DFT results

- Al (No. 225), atomic C_ads on the (111) face, unreconstructed, B step (close-packed, triangular microfacet), vicinal (332), terrace width 13.1 Å, 1 C per 8.5 Å of step, C at the step bonded to 1 terrace, 1 step-edge and 2 step-foot Al: GGA-PBEsol (remark: not checked against measurements; sensitive to the k-mesh) E − E(most stable terrace site) -0.22 eV